* TiC(100) [Fm-3m]/YSi(001) [Cmcm] stack: r²SCAN+rVV10 work per unit area to separate the interface into two free surfaces 2.06 J m-2, shortest film–substrate distance 1.86 Å, Φ(TiC) − Φ(YSi) 1.40 eV
* Pm-3m YPt3(100) on Pnma MgB4(101): r²SCAN+rVV10 (remark: this method failed a lab check: work of separation) work per unit area to separate the interface into two free surfaces 3.31 J m-2
* ZrTe2(0001) [P-3m1]/Ir(111) [Fm-3m] stack: r²SCAN+rVV10 work per unit area to separate the interface into two free surfaces 1.31 J m-2, shortest film–substrate distance 2.60 Å, Φ(ZrTe2) − Φ(Ir) -0.56 eV
* CdTe(100) [F-43m]/AuBr(001) [P4_2/ncm] stack: r²SCAN+rVV10 work per unit area to separate the interface into two free surfaces 0.19 J m-2, shortest film–substrate distance 3.42 Å, interface dipole potential 0.20 eV
* Zr2Ni(211) [I4/mcm]/La2O2S(0001) [P-3m1] stack: r²SCAN+rVV10 (remark: this method failed a lab check: work of separation) work per unit area to separate the interface into two free surfaces 1.96 J m-2
* CrN(100) [Fm-3m]/SrHCl(001) [P4/nmm] stack: r²SCAN+rVV10 work per unit area to separate the interface into two free surfaces 0.52 J m-2, shortest film–substrate distance 2.60 Å, interface dipole potential 0.51 eV
* Pd3B(001) [Pnma]/InAs(110) [F-43m] stack: r²SCAN+rVV10 (remark: this method failed a lab check: work of separation) work per unit area to separate the interface into two free surfaces 1.70 J m-2
* film of Cu(001) on Pt2Si(112): r²SCAN+rVV10 reversible work per unit area to separate the interface into two free surfaces 3.13 J m-2, Wad (capped at 2γ_metal) 3.13 J m-2, contact angle 57 deg, interlayer distance at the interface 2.04 Å